DFT results

| Compound | Method | Remark | Result |
|---|---|---|---|
| Pt on InGaAs2 (001) | r²SCAN with HSE06 band edges | this method failed a lab check: a barrier's change between two contacts on one III–V crystal; this method failed a lab check: a barrier's change between two nitrides or other such compounds on Si or Ge | electron Schottky barrier -0.0406 eV; hole Schottky barrier 0.559 eV |
| monolayer TiS3 on NbN(100) | r²SCAN+rVV10 with HSE06 band edges | the sheet didn't stay whole; this method failed a lab check: a barrier's change between two contacts, against spectra | electron Schottky barrier 0.204 eV; hole Schottky barrier 0.911 eV |
| trirutile ZnSb2O6 (101) covered by orthorhombic Cu3Ge (100) | r²SCAN+rVV10 with HSE06 band edges | this method failed a lab check: a barrier's change between two metals on one substrate | electron Schottky barrier -0.216 eV; hole Schottky barrier 3.03 eV |
| cubic CaO (100) covered by tetragonal Ta2Ni (101) | r²SCAN+rVV10 with HSE06 band edges | this method failed a lab check: a barrier's change between two metals on one substrate | electron Schottky barrier 1.08 eV; hole Schottky barrier 4.23 eV |
| RhTe2/1L-WSe2 junction | r²SCAN+rVV10 with HSE06 band edges | this method failed a lab check: a barrier's change between two contacts, against spectra | electron Schottky barrier 1.26 eV; hole Schottky barrier 0.489 eV |
| Cu(001) on WO3(−101) (monoclinic tungsten trioxide structure) | r²SCAN+rVV10 with HSE06 band edges | - | electron Schottky barrier 0.0387 eV |
| cubic NaCl (100) covered by monoclinic ZrTe3 (001) | r²SCAN+rVV10 with HSE06 band edges | this method failed a lab check: a barrier's change between two metals on one substrate | electron Schottky barrier 4.11 eV; hole Schottky barrier 2.57 eV |
| Im-3m W(110) on I41/amd HfSiO4(110), fit 2 | r²SCAN+rVV10 with HSE06 band edges | this method failed a lab check: a barrier's change between two metals on one substrate | electron Schottky barrier 2.38 eV; hole Schottky barrier 4.91 eV |
| P63/mmc Cd(10-10) on F-43m BP(100), fit 2 | r²SCAN+rVV10 with HSE06 band edges | this method failed a lab check: a barrier's change between two metals on one substrate | electron Schottky barrier 1.33 eV; hole Schottky barrier 0.621 eV |
| cubic CdF2 (111) covered by L21 Co2FeSi (111) | r²SCAN+rVV10 with HSE06 band edges | this method failed a lab check: a barrier's change between two metals on one substrate | electron Schottky barrier 0.145 eV; hole Schottky barrier 5.08 eV |
| monolayer MoSSe (Se side down) on In(101) | r²SCAN+rVV10 with HSE06 band edges | this method failed a lab check: a barrier's change between two contacts, against spectra | electron Schottky barrier 0.539 eV; hole Schottky barrier 1.41 eV |
| Sc on BeTe (001) | r²SCAN with HSE06 band edges | this method failed a lab check: a barrier's change between two contacts on one III–V crystal; this method failed a lab check: a barrier's change between two nitrides or other such compounds on Si or Ge | electron Schottky barrier 0.478 eV; hole Schottky barrier 1.93 eV |
| interface between Pt (001) and YF3 (001) | r²SCAN+rVV10 with HSE06 band edges | - | electron Schottky barrier 5.30 eV |
| cubic NaBr (110) covered by hexagonal Ti3Se4 (10-10), lattice match 2 | r²SCAN+rVV10 with HSE06 band edges | this method failed a lab check: a barrier's change between two metals on one substrate | electron Schottky barrier 1.09 eV; hole Schottky barrier 4.25 eV |
| rhombohedral BaSnF6 (11-20) covered by orthorhombic SrSn (111), lattice match 3 | r²SCAN+rVV10 with HSE06 band edges | this method failed a lab check: a barrier's change between two metals on one substrate | electron Schottky barrier 0.271 eV; hole Schottky barrier 7.48 eV |
| cubic BAs (110) covered by full-Heusler Co2FeAl (110), lattice match 2 | r²SCAN+rVV10 with HSE06 band edges | this method failed a lab check: a barrier's change between two metals on one substrate | electron Schottky barrier 1.33 eV; hole Schottky barrier 0.428 eV |
| cubic SrSe (100) covered by cubic ErSb (100) | r²SCAN+rVV10 with HSE06 band edges | this method failed a lab check: a barrier's change between two metals on one substrate; 4f levels left out | electron Schottky barrier 0.633 eV; hole Schottky barrier 2.31 eV |
| Na on SiGe (110) | r²SCAN with HSE06 band edges | - | electron Schottky barrier 0.829 eV; hole Schottky barrier 0.206 eV |
| C2/m TaAs2(20-1) on Fm-3m K2Te(110) | r²SCAN+rVV10 with HSE06 band edges | this method failed a lab check: a barrier's change between two metals on one substrate | electron Schottky barrier 1.07 eV; hole Schottky barrier 1.72 eV |
| monoclinic La2Si2O7 (001) covered by orthorhombic Mo2C (010) | r²SCAN+rVV10 with HSE06 band edges | this method failed a lab check: a barrier's change between two metals on one substrate | electron Schottky barrier 2.96 eV; hole Schottky barrier 3.99 eV |
| cubic ScNiSb (100) covered by cubic Ti2C (100) | r²SCAN+rVV10 with HSE06 band edges | this method failed a lab check: a barrier's change between two metals on one substrate | electron Schottky barrier 0.204 eV; hole Schottky barrier 0.156 eV |
| cubic K2O (111) covered by hexagonal Ti (0001), lattice match 2 | r²SCAN+rVV10 with HSE06 band edges | this method failed a lab check: a barrier's change between two metals on one substrate | electron Schottky barrier 2.56 eV; hole Schottky barrier 0.659 eV |
| Gd3Si5 on Si (111) | r²SCAN with HSE06 band edges | 4f levels left out | electron Schottky barrier 0.241 eV; hole Schottky barrier 0.878 eV |
| tetragonal PbClF (001) covered by NaCl-type LaBi (100) | r²SCAN+rVV10 with HSE06 band edges | this method failed a lab check: a barrier's change between two metals on one substrate | electron Schottky barrier 0.276 eV; hole Schottky barrier 4.01 eV |
| B1 CdO (100) covered by tetragonal Pt2Si (101), lattice match 2 | r²SCAN+rVV10 with HSE06 band edges | this method failed a lab check: a barrier's change between two metals on one substrate | electron Schottky barrier -0.622 eV; hole Schottky barrier 1.50 eV |
| hexagonal GaN (11-20) covered by fluorite-type DyH2 (110), lattice match 3 | r²SCAN+rVV10 with HSE06 band edges | this method failed a lab check: a barrier's change between two metals on one substrate; 4f levels left out | electron Schottky barrier 0.752 eV; hole Schottky barrier 2.45 eV |
| amorphous Al0.5Ba0.5O0.76N0.33 on a GaN substrate | r²SCAN with hybrid band edges | a learned potential made the glass; this method failed a lab check: barrier for electrons | conduction-band offset ΔE_c (Al0.5Ba0.5O0.76N0.33 relative to GaN) 1.02 eV |
| cubic Ge (100) covered by hexagonal YCu5 (10-10) | r²SCAN+rVV10 with HSE06 band edges | this method failed a lab check: a barrier's change between two metals on one substrate | electron Schottky barrier 0.625 eV; hole Schottky barrier 0.0461 eV |
| scheelite-type CaWO4 (112) covered by hexagonal Ti (0001), lattice match 3 | r²SCAN+rVV10 with HSE06 band edges | this method failed a lab check: a barrier's change between two metals on one substrate | electron Schottky barrier 0.779 eV; hole Schottky barrier 4.80 eV |
| cubic ZnTe (100) covered by bcc Cr (100), lattice match 2 | r²SCAN+rVV10 with HSE06 band edges | this method failed a lab check: a barrier's change between two metals on one substrate | electron Schottky barrier 0.556 eV; hole Schottky barrier 1.48 eV |
| trigonal CaMg2As2 (0001) covered by cubic Laves phase YNi2 (111) | r²SCAN+rVV10 with HSE06 band edges | this method failed a lab check: a barrier's change between two metals on one substrate | electron Schottky barrier 0.367 eV; hole Schottky barrier 1.48 eV |
| P63/mcm Ti5Si3(10-10) on Pca21 HfO2(110) | r²SCAN+rVV10 with HSE06 band edges | this method failed a lab check: a barrier's change between two metals on one substrate | electron Schottky barrier 1.15 eV; hole Schottky barrier 4.89 eV |